First-principles data

SnS in P6_3/mmc, No. 194 by WC (remark: doubtful: it includes the strain energy of another functional's geometry) → relative total energy (Cmcm phase taken as zero) 108.7 meV atom⁻¹
GeS in P6_3mc, No. 186 by MACE-MPA-0 (machine-learned potential) (remark: doubtful: it includes the strain energy of another functional's geometry) → relative total energy (Cmcm phase taken as zero) 126.9 meV atom⁻¹